Pd12TeSeS2 (space group Imm2) was studied in HSE06 (remark: doubtful: the cell and its end members may not have kept one structure), where its E_mix (ref. Pd6SeS and Pd6TeS, both Amm2) equals -0.869 meV/atom. The neutral v_{Se} defect in Mo3VS6Se2 (space group P-6m2) (36-atom simulation cell) was studied in r²SCAN, where its computed max. energy gap near EF equals 0.244 eV and its computed electronic gap between occupied and empty levels equals 0.244 eV.